At the AM05 level, CoFe$_5$Si$_2$ [P$\bar{4}$m2] shows a density of states N(E) averaged over approximately E$_F$ ± 0.2 eV of 0.550 states/eV per atom, a spin polarisation of the electronic states near the Fermi level of 0.23 % and a maximum local spin moment of 2.578 Bohr magnetons.